Simulation summary

Calculations on a two-dimensional (2D) nanosheet of PbAt₂ (space group R-3m) (2-layer) with LDA (VWN) yield a theoretical bandgap of 1.72 eV. Calculations on the (010) surface of Sr2AlGeP (space group P21/m) (4.2 Å film) with LDA yield an ionization potential (IP) of 2.05 eV.